First-principles data

Crystal & Symmetry & Case & Functional & Remark & Result & experiment \\
\hline
AuCuSb (010) & Pmm2, No. 25 & 10.5 Å thick film & PET-OMat-S (machine-learned potential) & - & surface energy 0.61 J/m² & - \\
WZ gallium(III) arsenide & - & - & PET-MAD-S 1.6 (machine-learned potential) & - & energy of formation -0.43 eV per atom & GaAs (F-43m): formation enthalpy = -17 kcal/mol, or -0.369 eV/atom (298 K) \\
boron nitride & - & 2D form & DFT-PBE & - & computed widest gap near the Fermi level 4.611 eV; computed gap between filled and empty levels 4.611 eV & - \\
MgZn3O4 & Pm-3m & - & revPBE & - & volume 10.2 Å³ per atom & - \\
CuAu-ordered GaAlAs2 & P-4m2 & neutral Al-on-Ga antisite, 32-atom cell & HSE06@PBE & - & computed widest gap near the Fermi level 1.611 eV; computed gap between filled and empty levels 1.611 eV & - \\
tetragonal tungsten(VI) oxide & P4/nmm, No. 129 & - & DFT-PBE & - & computed widest gap near the Fermi level 0.612 eV; computed gap between filled and empty levels 0.612 eV & WO3 (phase not stated): band gap = 2.8 eV (indirect, approximate) \\
Ti2CN (11-20) & R-3m, No. 166 & 7.6 Å thick film & DFT-PBE & - & mean distance to the nearest neighbour 2.059 Å; distance between the film's outermost nuclei 6.117 Å; shortest distance between two atoms 1.996 Å & - \\
HfZrSn2S8 & Pm, No. 6 & - & MS2 & - & mean electron mass 0.79 electron masses & - \\
4H-silicon carbide (10-10) & P63mc, No. 186 & 10.7 Å layer with hydrogen surface passivation & DFT-PBEsol & - & ionization potential 4.98 eV & - \\
Ge3SnSi2N8 & P1, No. 1 & - & DFT (LDA) & doubtful & hole mass (harmonic mean over directions) 1.317 m_e & - \\
Li2SnN2 & P-3m1, No. 164 & - & DFT-PBEsol & - & computed widest gap near the Fermi level 2.049 eV; computed gap between filled and empty levels 2.049 eV & - \\
HfSeS & Cm, No. 8 & Sb_Se center (site 1 of 2), x_Sb = 16.7% & r2SCAN+rVV10 & - & computed gap between filled and empty levels 0.000 eV & - \\
Al4As2PSb & Pm, No. 6 & neutral Al_As center (site 1 of 2), supercell size: 32 atoms, reference: pure elements & DFT (LDA) & doubtful: it includes the strain energy of another functional's geometry & defect formation energy 3.28 eV & - \\
Cd4Hg2STe5 & P3m1, No. 156 & neutral Hg_Te center (site 4 of 5), supercell size: 36 atoms, reference: pure elements & DFT-PBE & - & defect formation energy 2.37 eV & - \\
PtNiGeSi & P21/m, No. 11 & - & DFT-PBE & - & lattice constant a 5.374 Å; lattice constant b 3.572 Å; lattice constant c 6.085 Å; density 10.08 g/cm³; mean distance to the nearest neighbour 2.386 Å; β of the conventional cell 90.04 ° & - \\
ScCl3 & - & Te substituting for Cl in a sheet, 1 in 24 & hybrid DFT (HSE06) & doubtful & electron affinity 5.25 eV & - \\